DFT results

According to MACE-MPA-0 (machine-learned potential), Sr2HfZrO6 (space group Pmm2) has a bulk modulus of 142 GPa.
Experiment gives LiC12 (P6/mmm) a = 4.288, c = 7.065 Å (second-stage graphite intercalation compound). According to rev-vdW-DF2, LiC12 (space group P6/mmm) has a length of lattice vector a of 4.295 Å, a c-axis length of 6.937 Å, a ρ of 2.264 g cm⁻³ and an average nearest-neighbour interatomic distance of 1.502 Å.
According to PBE, SnGeSi2O8 (space group P1, no. 1) (remark: doubtful) has a harmonic mean of the directional hole effective masses of 5.973 m_e.
According to PBEsol, Pd5CdSe (space group P4/mmm, no. 123) (remark: without LO-TO splitting) has a maximum zone-center phonon frequency (no LO-TO splitting) of 220 cm-1.